Simulation summary

ordered Ba0.5Sr0.5ZrO3 (I-42m)
functional: AFQMC on cohesion (with the RPA's size correction)
auxiliary-field QMC cohesive energy E_coh: 6.88 eV atom⁻¹
relative correlation contribution to the cohesive energy: 33 %

ordered Zr0.5Ti0.5O2 (P2/c)
functional: AFQMC on cohesion (with the RPA's size correction)
auxiliary-field QMC cohesive energy E_coh: 7.16 eV atom⁻¹
relative correlation contribution to the cohesive energy: 37 %

LiBe2AlO4 (I-4)
functional: AFQMC on cohesion (with the RPA's size correction)
auxiliary-field QMC cohesive energy E_coh: 5.88 eV atom⁻¹
relative correlation contribution to the cohesive energy: 27 %

BaSrMgWO6 (F-43m)
functional: AFQMC on cohesion (with the RPA's size correction)
auxiliary-field QMC cohesive energy E_coh: 6.05 eV atom⁻¹
relative correlation contribution to the cohesive energy: 40 %

Be8SiC5 (I-4m2)
functional: AFQMC on cohesion (with the RPA's size correction)
auxiliary-field QMC cohesive energy E_coh: 5.28 eV atom⁻¹
relative correlation contribution to the cohesive energy: 28 %

ScBO3 (scandium orthoborate) (Cmcm)
functional: AFQMC on cohesion (with the RPA's size correction)
auxiliary-field QMC cohesive energy E_coh: 6.91 eV atom⁻¹
relative correlation contribution to the cohesive energy: 27 %

YAl(BO3)2 (R-3)
functional: AFQMC on cohesion (with the RPA's size correction)
auxiliary-field QMC cohesive energy E_coh: 6.87 eV atom⁻¹
relative correlation contribution to the cohesive energy: 27 %

LiBC (lithium borocarbide) (P6_3/mmc)
functional: AFQMC on cohesion (with the RPA's size correction)
auxiliary-field QMC cohesive energy E_coh: 5.49 eV atom⁻¹
relative correlation contribution to the cohesive energy: 27 %

α-tellurium(IV) oxide
functional: AFQMC on cohesion (with the RPA's size correction)
auxiliary-field QMC cohesive energy E_coh: 3.66 eV atom⁻¹
relative correlation contribution to the cohesive energy: 69 %
measured: cohesive energy 3.57 eV per atom (heats of formation)

BaPbZr2O6 (R3)
functional: AFQMC on cohesion (with the RPA's size correction)
auxiliary-field QMC cohesive energy E_coh: 6.59 eV atom⁻¹
relative correlation contribution to the cohesive energy: 36 %

MgWN2 (P63/mmc)
functional: AFQMC on cohesion (with the RPA's size correction)
auxiliary-field QMC cohesive energy E_coh: 6.09 eV atom⁻¹
relative correlation contribution to the cohesive energy: 56 %

Y2ScZrO5N (P1)
functional: AFQMC on cohesion (with the RPA's size correction)
auxiliary-field QMC cohesive energy E_coh: 7.20 eV atom⁻¹
relative correlation contribution to the cohesive energy: 31 %

chalcopyrite copper aluminium disulphide
functional: AFQMC on cohesion (with the RPA's size correction)
auxiliary-field QMC cohesive energy E_coh: 4.34 eV atom⁻¹
relative correlation contribution to the cohesive energy: 39 %

B5O3N3 (Cc)
functional: AFQMC on cohesion (with the RPA's size correction)
auxiliary-field QMC cohesive energy E_coh: 6.68 eV atom⁻¹
relative correlation contribution to the cohesive energy: 26 %

KBe4P3 (P4/mmm)
functional: AFQMC on cohesion (with the RPA's size correction)
auxiliary-field QMC cohesive energy E_coh: 3.66 eV atom⁻¹
relative correlation contribution to the cohesive energy: 37 %

Ba4SnC3 (C2/m)
functional: AFQMC on cohesion (with the RPA's size correction)
auxiliary-field QMC cohesive energy E_coh: 4.42 eV atom⁻¹
relative correlation contribution to the cohesive energy: 38 %